Simulation summary

compound  space group  case  theory  result  lab value
W2O5  Cmmm  +1% biaxial strain in the (001) plane  optB88-vdW  DOS within ~0.2 eV of EF 0.271 states/eV per atom; strain energy 4.144 meV/atom; mean in-plane stress σ∥ (positive = tensile) 4.841 GPa  -
MgO (magnesium oxide)  -  -  HSE06 hybrid DFT  theoretical band gap 6.42 eV  band gap = 7.8 eV (magnesia)
C2 Ca1 K2 O6  R-3m  -1.5% biaxial strain in the (0001) plane, other dimensions held  HSE06@PBE  theoretical band gap 6.27 eV  -
Ge1 Ni4 Si3  R3  +2.4% biaxial strain in the (0001) plane, other dimensions held  PET-OMat-S (machine-learned potential)  strain energy 14.18 meV/atom; mean in-plane stress σ∥ (positive = tensile) 7.453 GPa  -